Computed values

Within ωB97M-V/SMD//B3LYP-D4, the intermediate that forms as the HF2⁻ ion splits the Si–N bond of an aqueous Si(OH)3-NHCH3 cluster used to model SiCN (3 further explicit waters, etchant at 1 mol/L, associative path; at this point: adduct) is found to have a bond order (Wiberg) of the Si–N linkage to the departing fragment of 0.40, a net atomic charge of the silicon centre from intrinsic atomic orbitals of 1.89 e, an IAO atomic charge on the departing N atom of -0.62 e and a Wiberg bond order (WBO) of the new silicon–fluorine bond of 0.51.
Within ωB97M-V/SMD//B3LYP-D4, the second intermediate in the aqueous cleavage of the Si-N bond of Si(NH2)2F-NHSiH3 (a cluster model of silicon nitride) by acid hydrolysis with H3O⁺ (4 further explicit waters, etchant at 1 mol/L, associative path; at this point: adduct) (remark: a structure keeps a stray imaginary mode) is found to have a bond order (Wiberg) of the Si–N linkage to the departing fragment of 0.77, a net atomic charge of the silicon centre from intrinsic atomic orbitals of 1.82 e, an IAO atomic charge on the departing N atom of -1.19 e and a Wiberg bond order (WBO) of the new silicon–oxygen bond of 0.64.
the third transition state in the aqueous cleavage of the Si-N bond of Si(OH)3-NHSiH3 (a cluster model of silicon nitride) by NH2OH (by its O) (3 further explicit waters, etchant at 1 mol/L, associative path; at this point: Si-N breaks) was studied in ωB97M-V/SMD//B3LYP-D4, where its bond order (Wiberg) of the Si–N linkage to the departing fragment equals 0.18, its net atomic charge of the silicon centre from intrinsic atomic orbitals equals 1.89 e and its IAO atomic charge on the departing N atom equals -0.98 e.
Within ωB97M-V/SMD//B3LYP-D4, the first intermediate in the aqueous cleavage of the Si-N bond of SiF2-NH in the ring SiF2NH(SiH2NH)2 (a cluster model of silicon nitride) by OH⁻ (3 further explicit waters, etchant at 1 mol/L, associative path; at this point: adduct) is found to have a bond order (Wiberg) of the Si–N linkage to the departing fragment of 0.74, a net atomic charge of the silicon centre from intrinsic atomic orbitals of 1.85 e, an IAO atomic charge on the departing N atom of -1.19 e and a Wiberg bond order (WBO) of the new silicon–oxygen bond of 0.69.
the second transition state in the aqueous cleavage of the Si-N bond of Si(NH2)3-NHSi(NH2)3 (a cluster model of silicon nitride) by F⁻ (3 further explicit waters, etchant at 1 mol/L, associative path; at this point: H transfer) was studied in ωB97M-V/SMD//B3LYP-D4, where its bond order (Wiberg) of the Si–N linkage to the departing fragment equals 0.48, its net atomic charge of the silicon centre from intrinsic atomic orbitals equals 1.74 e and its IAO atomic charge on the departing N atom equals -1.06 e.
Within ωB97M-V/SMD//B3LYP-D4, the fifth transition state in the aqueous cleavage of the Si-N bond of Si(NHSiH3)(NH2)2-NH2 (a cluster model of silicon nitride) by H3PO4 (3 further explicit waters, etchant at 1 mol/L, associative path; at this point: Si-N breaks) is found to have a bond order (Wiberg) of the Si–N linkage to the departing fragment of 0.07, a net atomic charge of the silicon centre from intrinsic atomic orbitals of 1.80 e and an IAO atomic charge on the departing N atom of -0.86 e.
Within ωB97M-V/SMD//B3LYP-D4, the first intermediate in the aqueous cleavage of the Si-N bond of Si(OH)3-N(CH3)2 (a cluster model of SiCN) by water (helped by H3PO4) (3 further explicit waters, etchant at 1 mol/L, associative path; at this point: adduct) is found to have a bond order (Wiberg) of the Si–N linkage to the departing fragment of 0.43, a net atomic charge of the silicon centre from intrinsic atomic orbitals of 1.85 e and an IAO atomic charge on the departing N atom of -0.48 e.
Within ωB97M-V/SMD//B3LYP-D4, the fifth transition state in the aqueous cleavage of the Si-N bond of Si(NH2)3-NH2 (a cluster model of silicon nitride) by HF with H3O⁺ (3 further explicit waters, etchant at 1 mol/L, its parts already together, associative path; at this point: Si-N breaks) is found to have a bond order (Wiberg) of the Si–N linkage to the departing fragment of 0.10, a net atomic charge of the silicon centre from intrinsic atomic orbitals of 1.84 e and an IAO atomic charge on the departing N atom of -0.85 e.
Within ωB97M-V/SMD//B3LYP-D4, intermediate 2 of the aqueous Si(NHSiH3)(OH)2-NHSiH3 + OH⁻ reaction (silicon nitride cluster model, Si–N cleavage) (3 further explicit waters, etchant at 1 mol/L, associative path; at this point: adduct) is found to have a bond order (Wiberg) of the Si–N linkage to the departing fragment of 0.31, a net atomic charge of the silicon centre from intrinsic atomic orbitals of 1.80 e and an IAO atomic charge on the departing N atom of -0.95 e.
TS2 for cleavage of the Si–N bond of Si(NH2)3–NHSi(NH2)3 (silicon nitride cluster model) by aqueous HF (3 further explicit waters, etchant at 1 mol/L, associative path; at this point: H transfer) was studied in ωB97M-V/SMD//B3LYP-D4, where its bond order (Wiberg) of the Si–N linkage to the departing fragment equals 0.58, its net atomic charge of the silicon centre from intrinsic atomic orbitals equals 1.77 e and its IAO atomic charge on the departing N atom equals -1.03 e.
Within ωB97M-V/SMD//B3LYP-D4, the second intermediate in the aqueous cleavage of the Si-N bond of Si(OH)3-N(SiH3)2 (a cluster model of silicon nitride) by water (3 further explicit waters, in pure water, associative path; at this point: adduct) is found to have a bond order (Wiberg) of the Si–N linkage to the departing fragment of 0.36, a net atomic charge of the silicon centre from intrinsic atomic orbitals of 1.86 e and an IAO atomic charge on the departing N atom of -1.10 e.
Within ωB97M-V/SMD//B3LYP-D4, the first intermediate in the aqueous cleavage of the Si-N bond of Si(NHSiH3)2(OH)-NHSiH3 (a cluster model of silicon nitride) by HF with H3O⁺ (3 further explicit waters, etchant at 1 mol/L, its parts already together, associative path; at this point: adduct) is found to have a bond order (Wiberg) of the Si–N linkage to the departing fragment of 0.43, a net atomic charge of the silicon centre from intrinsic atomic orbitals of 1.78 e, an IAO atomic charge on the departing N atom of -0.94 e and a Wiberg bond order (WBO) of the new silicon–fluorine bond of 0.45.
the first transition state in the aqueous cleavage of the Si-N bond of Si(CH3)2(NH2)-NHSiH3 (a cluster model of SiCN) by acid hydrolysis with H3O⁺ (3 further explicit waters, etchant at 1 mol/L, associative path; at this point: Si-O forms and 2 H transfers) was studied in ωB97M-V/SMD//B3LYP-D4, where its bond order (Wiberg) of the Si–N linkage to the departing fragment equals 0.78, its net atomic charge of the silicon centre from intrinsic atomic orbitals equals 1.58 e, its IAO atomic charge on the departing N atom equals -1.17 e and its Wiberg index of the developing Si···O bond equals 0.51.
the second transition state in the aqueous cleavage of the Si-N bond of Si(NH2)2F-NH2 (a cluster model of silicon nitride) by F⁻ (3 further explicit waters, etchant at 1 mol/L, associative path; at this point: 2 H transfers) was studied in ωB97M-V/SMD//B3LYP-D4, where its bond order (Wiberg) of the Si–N linkage to the departing fragment equals 0.80, its net atomic charge of the silicon centre from intrinsic atomic orbitals equals 1.80 e and its IAO atomic charge on the departing N atom equals -1.05 e.
Within ωB97M-V/SMD//B3LYP-D4, intermediate 2 of the aqueous Si(OH)3-NHSiH3 + NH2O⁻ reaction (silicon nitride cluster model, Si–N cleavage) (3 further explicit waters, etchant at 1 mol/L, associative path; at this point: adduct) is found to have a bond order (Wiberg) of the Si–N linkage to the departing fragment of 0.38, a net atomic charge of the silicon centre from intrinsic atomic orbitals of 1.84 e and an IAO atomic charge on the departing N atom of -0.96 e.
the first transition state in the aqueous cleavage of the Si-N bond of Si(NH2)3-NH2 (a cluster model of silicon nitride) by acetic acid (3 further explicit waters, etchant at 1 mol/L, associative path; at this point: Si-O forms) was studied in ωB97M-V/SMD//B3LYP-D4, where its bond order (Wiberg) of the Si–N linkage to the departing fragment equals 0.54, its net atomic charge of the silicon centre from intrinsic atomic orbitals equals 1.72 e, its IAO atomic charge on the departing N atom equals -0.79 e and its Wiberg index of the developing Si···O bond equals 0.25.
Within ωB97M-V/SMD//B3LYP-D4, the second transition state in the aqueous cleavage of the Si-N bond of Si(OH)3-NH2 (a cluster model of silicon nitride) by acid hydrolysis with H3O⁺ (1 further explicit water, etchant at 1 mol/L, associative path; at this point: Si-N breaks and H transfer) is found to have a bond order (Wiberg) of the Si–N linkage to the departing fragment of 0.06, a net atomic charge of the silicon centre from intrinsic atomic orbitals of 1.96 e and an IAO atomic charge on the departing N atom of -0.87 e.
the second transition state in the aqueous cleavage of the Si-N bond of SiF2-NH in the ring SiF2NH(SiH2NH)2 (a cluster model of silicon nitride) by OH⁻ (3 further explicit waters, etchant at 1 mol/L, associative path; at this point: H transfer) was studied in ωB97M-V/SMD//B3LYP-D4, where its bond order (Wiberg) of the Si–N linkage to the departing fragment equals 0.49, its net atomic charge of the silicon centre from intrinsic atomic orbitals equals 1.88 e and its IAO atomic charge on the departing N atom equals -1.07 e.
Within ωB97M-V/SMD//B3LYP-D4, the second intermediate in the aqueous cleavage of the Si-N bond of Si(OH)3-N(SiH3)2 (a cluster model of silicon nitride) by HF2⁻ with NH4⁺ (3 further explicit waters, etchant at 1 mol/L, its parts already together, associative path; at this point: adduct) is found to have a bond order (Wiberg) of the Si–N linkage to the departing fragment of 0.33, a net atomic charge of the silicon centre from intrinsic atomic orbitals of 1.89 e, an IAO atomic charge on the departing N atom of -1.11 e and a Wiberg bond order (WBO) of the new silicon–fluorine bond of 0.51.
Within ωB97M-V/SMD//B3LYP-D4, the third intermediate in the aqueous cleavage of the Si-N bond of SiF3-NHSiH3 (a cluster model of silicon nitride) by OH⁻ with N(CH3)4⁺ (3 further explicit waters, etchant at 1 mol/L, its parts already together, associative path; at this point: adduct) is found to have a bond order (Wiberg) of the Si–N linkage to the departing fragment of 0.34, a net atomic charge of the silicon centre from intrinsic atomic orbitals of 1.95 e, an IAO atomic charge on the departing N atom of -0.95 e and a Wiberg bond order (WBO) of the new silicon–oxygen bond of 0.96.
the first transition state in the aqueous cleavage of the Si-N bond of Si(OH)2-NH in the ring Si(OH)2NH(SiH2NH)2 (a cluster model of silicon nitride) by OH⁻ (3 further explicit waters, etchant at 1 mol/L, associative path; at this point: Si-O forms) was studied in ωB97M-V/SMD//B3LYP-D4, where its bond order (Wiberg) of the Si–N linkage to the departing fragment equals 0.69, its net atomic charge of the silicon centre from intrinsic atomic orbitals equals 1.79 e, its IAO atomic charge on the departing N atom equals -1.20 e and its Wiberg index of the developing Si···O bond equals 0.22.
Within ωB97M-V/SMD//B3LYP-D4, the first transition state in the aqueous cleavage of the Si-N bond of Si(OH)3-N(SiH3)2 (a cluster model of silicon nitride) by F⁻ (3 further explicit waters, etchant at 1 mol/L, associative path; at this point: Si-F forms) is found to have a bond order (Wiberg) of the Si–N linkage to the departing fragment of 0.70, a net atomic charge of the silicon centre from intrinsic atomic orbitals of 1.85 e, an IAO atomic charge on the departing N atom of -1.34 e and a Wiberg index of the developing Si···F bond of 0.23.
Within ωB97M-V/SMD//B3LYP-D4, the fourth transition state in the aqueous cleavage of the Si-N bond of Si(NH2)2F-NHSiH3 (a cluster model of silicon nitride) by NH2OH (by its O) (3 further explicit waters, etchant at 1 mol/L, associative path; at this point: H transfer) is found to have a bond order (Wiberg) of the Si–N linkage to the departing fragment of 0.78, a net atomic charge of the silicon centre from intrinsic atomic orbitals of 1.82 e and an IAO atomic charge on the departing N atom of -1.19 e.
the first transition state in the aqueous cleavage of the Si-N bond of Si(CH2SiH3)(OH)2-NHSiH3 (a cluster model of SiCN) by acid hydrolysis with H3O⁺ (3 further explicit waters, etchant at 1 mol/L, associative path; at this point: Si-O forms) was studied in ωB97M-V/SMD//B3LYP-D4, where its bond order (Wiberg) of the Si–N linkage to the departing fragment equals 0.51, its net atomic charge of the silicon centre from intrinsic atomic orbitals equals 1.77 e, its IAO atomic charge on the departing N atom equals -0.93 e and its Wiberg index of the developing Si···O bond equals 0.19.